Simulation summary

At the r²SCAN+rVV10 level, a single Zn adatom on bare Ge(100), with buckled dimers (p(2×2)) (unreacted with the surface) (remark: this method missed its lab check) shows an Eb = E_slab + E_atom − E_slab+atom of 1.25 eV.

At the DFT (PBEsol) level, Sn/H/Si(100)-(2×1) (single Sn adatom, one H per dimer atom) (adsorption only, no surface reaction) (remark: the same calculation in r2SCAN+rVV10 missed its lab check; the intact adatom is only metastable; the program warned about an electronic state) shows an Eb = E_slab + E_atom − E_slab+atom of 1.61 eV.